DFT results

[HSE06 + SOC] monoclinic Pb2HgO2Cl2 (No. 12), electrons: peak τ-scaled power factor σS²/τ at 300 K = 6.9 ×10¹⁰ W/(m K² s), peak τ-scaled power factor σS²/τ at 600 K = 22 ×10¹⁰ W/(m K² s), peak τ-scaled power factor σS²/τ at 900 K = 37 ×10¹⁰ W/(m K² s)